When the (130) surface plane of indium(III) arsenate (InAsO4) in Cmcm, No. 63 is calculated with r2SCAN, the surface formation energy is 0.9 J/m^2.